Q: What does ωB97M-V//ωB97X-D3(BJ) give for the gas-phase dissociation PF2Br⁻ → PF2 + Br⁻ (remark: not checked against measurements)?
A: The dissociation energy at 0 K is 0.59 eV.

Q: What does ωB97M-V//ωB97X-D3(BJ) give for the gas-phase dissociation PtMe3(OH)⁻ (in loosely held pieces) → PtMe3⁻ + OH (remark: not checked against measurements)?
A: The dissociation energy at 0 K is 2.93 eV.

Q: What does ωB97M-V//ωB97X-D3(BJ) give for bond cleavage in gaseous SiFBr$_3$⁻ yielding SiBr$_3$⁻ and a neutral F atom (remark: not checked against measurements)?
A: The dissociation energy at 0 K is 4.28 eV.

Task: estimate the ωB97M-V//ωB97X-D3(BJ) result for the gas-phase dissociation CF2=C=CF2⁻ → C3F3⁻ + F (parent molecule: tetrafluoroallene) (remark: not checked against measurements).
Answer: dissociation energy at 0 K 3.56 eV

Task: estimate the ωB97M-V//ωB97X-D3(BJ) result for the dissociation of gaseous HfCl(OH)⁺ into Hf(OH) and Cl⁺ (remark: not checked against measurements).
Answer: dissociation energy at 0 K 11.01 eV

Q: What does ωB97M-V//ωB97X-D3(BJ) give for the gas-phase dissociation Ta(NtBu)F2⁻ → TaF2 + NtBu⁻ (remark: not checked against measurements; a ground state's spin is unsure)?
A: The dissociation energy at 0 K is 7.12 eV.

Q: What does ωB97M-V//ωB97X-D3(BJ) give for the dissociation of gaseous ReOBr⁺ into ReO and Br⁺ (remark: not checked against measurements; a ground state's spin is unsure; lacks the spin-orbit correction)?
A: The dissociation energy at 0 K is 7.07 eV.

Q: What does ωB97M-V//ωB97X-D3(BJ) give for the gas-phase dissociation GeH(NMe2)⁻ → GeH + NMe2⁻ (remark: not checked against measurements)?
A: The dissociation energy at 0 K is 3.03 eV.

Q: What does ωB97M-V//ωB97X-D3(BJ) give for the gas-phase dissociation In(NMe2)⁺ → In⁺ + NMe2 (remark: not checked against measurements)?
A: The dissociation energy at 0 K is 1.33 eV.

Task: estimate the ωB97M-V//ωB97X-D3(BJ) result for bond cleavage in gaseous CrO$_2$Br$_2$⁻ yielding CrO$_2$Br⁻ and a neutral Br atom (remark: not checked against measurements; unsure, as CCSD(T) disagrees; the double hybrid and the other functionals disagree).
Answer: dissociation energy at 0 K 2.64 eV

Q: What does ωB97M-V//ωB97X-D3(BJ) give for formation of separated CF$_3$O⁻ and CH$_3$ from the weakly bound fragment complex CF$_3$OCH$_3$⁻ in the gas phase (parent molecule: methyl trifluoromethyl ether) (remark: not checked against measurements)?
A: The dissociation energy at 0 K is 0.13 eV.

Q: What does ωB97M-V//ωB97X-D3(BJ) give for the gas-phase dissociation Al(C5Me5)⁺ → Al⁺ + C5Me5 (remark: not checked against measurements)?
A: The dissociation energy at 0 K is 2.42 eV.

Q: What does ωB97M-V//ωB97X-D3(BJ) give for the gas-phase reaction CuH⁻ → Cu⁻ + H (remark: not checked against measurements)?
A: The dissociation energy at 0 K is 2.00 eV.

Task: estimate the ωB97M-V//ωB97X-D3(BJ) result for bond cleavage in gaseous PF$_3$⁻ yielding PF$_2$⁻ and a neutral F atom (remark: not checked against measurements; the ion is at best metastable).
Answer: dissociation energy at 0 K 4.53 eV

Task: estimate the ωB97M-V//ωB97X-D3(BJ) result for the dissociation of gaseous PFCl$_2$⁺ into PFCl and Cl⁺ (remark: not checked against measurements).
Answer: dissociation energy at 0 K 6.34 eV

Q: What does ωB97M-V//ωB97X-D3(BJ) give for Fe(CO)$_3$(NH$_3$)⁺ → NH$_3$⁺ + Fe(CO)$_3$ (gas phase) (remark: not checked against measurements; a ground state's spin is unsure)?
A: The dissociation energy at 0 K is 5.25 eV.